Computed values

H-decorated N dangling bond with two Si neighbours near the interface of Si$_3$N$_4$ on the polar surfaces of GaN, N-face (000-1) GaN/a-Si$_3$N$_4$ interface 2, 3.4 Å into the Si$_3$N$_4$ by r2SCAN meta-GGA (remark: one site in one model; a lower structure may be missing; a form with H as a separate proton is probably lower; not checked against measurements) => H binding energy (positive if bound) relative to interstitial H 1.8 Å into amorphous Si$_3$N$_4$, Fermi level at the VBM of GaN -0.96 eV